| compound | symmetry | method | result |
|---|---|---|---|
| ZrHSI | R3m | HSE06 hybrid DFT | calculated least direct gap 2.85 eV; calculated band gap with spin-orbit coupling 2.48 eV; calculated least direct gap with spin-orbit coupling 2.75 eV |
| Ti3TaFe | C2/m | r2SCAN meta-GGA | formation energy -0.02 eV/atom |
| elpasolite Cs2NaLaBr6 | Fm-3m | r²SCAN+rVV10 | elastic constant (C11) 41.3 GPa; elastic constant (C12) 8.3 GPa; elastic constant (C44) 7.1 GPa |
| plumboselite (Pb3O2(SeO3)) | Cmc21 | r²SCAN+rVV10 | mean Bader basin volume (Pb) 24.8 Å³; mean Bader basin volume (Se) 15.3 Å³; mean Bader basin volume (O) 14.1 Å³ |
| SrAgIn2 | R3m | r2SCAN meta-GGA | absorption of a small sphere in water (400 to 700 nm) 20 μm²/μm³; absorption of a small sphere in water (700 to 1350 nm) 6.3 μm²/μm³ |
| Li2H4TeO6 | C2/c | r²SCAN+rVV10 | hole mass (at 16° from [10−1]) 4.2 m_e; hole mass (along b) 4.8 m_e; hole mass (at 12° from [101]) 24 m_e |
| K2BaCdAs2 | Pmc21 | r²SCAN+rVV10 | electron effective mass 0.15 m_e |
| Er2FeGa8 | P4/mmm | r2SCAN meta-GGA | net moment without 4f moments 0.00 μB per formula unit |
| Ce2W2N5H | Amm2 | r2SCAN meta-GGA | states at the Fermi level per eV per atom of its element (Ce 5d) 0.13; states at the Fermi level per eV per atom of its element (Ce 4f) 2.11; states at the Fermi level per eV per atom of its element (W 5d) 0.54; states at the Fermi level per eV per atom of its element (N 2p) 0.10; states at the Fermi level per eV per atom of its element (H 1s) 0.011 |
| Cs3Cr2O8H | C2/c | r2SCAN meta-GGA | mean Bader basin volume (Cs) 34.8 Å³; mean Bader basin volume (Cr) 7.3 Å³; mean Bader basin volume (O) 18.2 Å³; mean Bader basin volume (H) 1.2 Å³ |
| Ce2Fe2O3S2 | I4/mmm | r2SCAN meta-GGA | mean Bader basin volume (Ce) 17.7 Å³; mean Bader basin volume (Fe) 10.2 Å³; mean Bader basin volume (O) 12.0 Å³; mean Bader basin volume (S) 23.4 Å³ |
| Mg3Rh2AgIn3 | P-62m | r2SCAN meta-GGA | unscreened plasma energy of free electrons 4.60 eV; least unscreened plasma energy over polarisations 4.03 eV; lowest plasmon 11.83 eV; plasmonic quality −ε1/ε2 at 633 nm 0.18; sunlight absorbed by an opaque piece 38 %; daylight through a 10 nm film 32 % |
| LaPdBr | P-3m1 | r²SCAN+rVV10 | electrons per atom (filled shells, Br 4p) 5.3; band centre from the valence band top (filled shells, Br 4p) -4.20 eV |
| Rb2Li2ThSe4 | C2/m | r²SCAN+rVV10 | mean Bader charge (Rb) 0.80 e; mean Bader charge (Li) 0.87 e; mean Bader charge (Th) 2.23 e; mean Bader charge (Se) -1.40 e |
| SrGaGe | P63/mmc | r2SCAN meta-GGA | states at the Fermi level per eV per atom of its element (Sr 4d) 0.44; states at the Fermi level per eV per atom of its element (Ga 4s) 0.032; states at the Fermi level per eV per atom of its element (Ga 4p) 0.25; states at the Fermi level per eV per atom of its element (Ge 4s) 0.009; states at the Fermi level per eV per atom of its element (Ge 4p) 0.20 |
| CaIrGa3Al | Pmma | r2SCAN meta-GGA | states at Fermi level with spin-orbit coupling 0.22 per eV per atom |
| Yb(NH2)2 | I41/amd | r2SCAN meta-GGA | electrons per atom (filled shells, H 1s) 0.4; band centre from the Fermi level (filled shells, H 1s) -9.42 eV |
| Mg4AuIn | Pmmm | r2SCAN meta-GGA | resistivity times mean free path along worst axis 14.7 ×10⁻¹⁶ Ω m² |
| Ca8P5Br | I-4 | r2SCAN meta-GGA | elastic constant (C11) 98.5 GPa; elastic constant (C12) 21.5 GPa; elastic constant (C13) 20.8 GPa; elastic constant (C33) 105 GPa; elastic constant (C44) 26.9 GPa; elastic constant (C66) 22.8 GPa |
| Na2Ni2PtO6 | C2/m | r²SCAN+U | volume 11.2 Å³/atom |
| LiAcTh2N4 | Cmcm | r2SCAN meta-GGA | formation energy -1.56 eV/atom |
| Na3Cd2FeO6 | C2/m | r²SCAN+U | formation energy -1.46 eV/atom |
| RaSi4O9 | P-6c2 | r2SCAN meta-GGA | calculated band gap 4.95 eV |
| ScPd9Bi2 | P4/mmm | r2SCAN meta-GGA | formation energy -0.45 eV/atom |